At the DFT-HSE06 level, C15H14BrNO3 (P-1) shows a calculated band gap of 3.55 eV.